## rhombohedral Co2Ni2Al3 in R-3m, rhombohedral, biaxially strained by +2.4% in the (0001) plane
r²SCAN results
calculated E_gap: 0.0 eV

## MgZnSe2 in Cm, -1.2% uniaxial strain along [001]
HSE06@PBE results
calculated E_gap: 2.8 eV

## orthorhombic Mg2Cd2SSeTe2 in Pmm2, orthorhombic, under biaxial strain of +1% in the (001) plane, other dimensions fixed
HSE06@PBE results
calculated E_gap: 1.8 eV

## rhombohedral Sc3In2N5 in R-3m, rhombohedral, under uniaxial strain of +1% in the [0001] direction
vdW-DF-C09 results
calculated E_gap: 0.6 eV

## Al4P3As in Pm, +0.75% biaxial strain in the (100) plane
HSE06@PBE results
calculated E_gap: 2.1 eV

## Ge2SSe3, isolated sheet, cell parameters taken from Sn2SSe3
PBE results
calculated E_gap: 0.3 eV

## hexagonal SnZnS2 in P-6m2, hexagonal
LDA results
calculated E_gap: 0.9 eV

## w-BN in P63mc, -3% uniaxial strain along [11-20]
HSE06@PBE results
calculated E_gap: 6.3 eV
expt.: unstrained BN (phase not stated): band gap 6.0 eV